Within r2SCAN+rVV10, the $\mathrm{V_{Si}}^{0}$ defect in Y$_{3}$NiGa$_{3}$Si$_{2}$ (P31m) (27-site supercell) is found to have a density of states within about 0.4 eV of the Fermi level of 0.400 states/eV per atom. The (100) surface of Y2ZnSn (P21/m) (11.2 Å film) was studied in SOGGA, where its work function equals 3.74 eV.